Computed values

Calculations on ZnMn6GeN2 in P4/mmm, no. 123 with r²SCAN yield an elastic constant (C11) of 215 GPa, an elastic constant (C12) of 44.6 GPa, an elastic constant (C13) of 62.4 GPa, an elastic constant (C33) of 217 GPa, an elastic constant (C44) of 59.2 GPa and an elastic constant (C66) of 50.4 GPa.
Calculations on GaSc4C2S in P-6m2, no. 187 with r²SCAN yield an elastic constant (C11) of 223 GPa, an elastic constant (C12) of 63.5 GPa, an elastic constant (C13) of 43.5 GPa, an elastic constant (C33) of 216 GPa and an elastic constant (C44) of 55.3 GPa.
Calculations on Al4ZnPt3Ca2 in P-4m2, no. 115 with r²SCAN yield an elastic constant (C11) of 129 GPa, an elastic constant (C12) of 70.9 GPa, an elastic constant (C13) of 96.7 GPa, an elastic constant (C33) of 147 GPa, an elastic constant (C44) of 29.8 GPa and an elastic constant (C66) of 29.5 GPa.
With r2SCAN+rVV10, we obtain for SnLa2Se5 in Pbam, no. 55 an elastic constant (C11) of 94.2 GPa, an elastic constant (C12) of 42.6 GPa, an elastic constant (C13) of 58.2 GPa, an elastic constant (C22) of 114 GPa, an elastic constant (C23) of 55.2 GPa and an elastic constant (C33) of 124 GPa.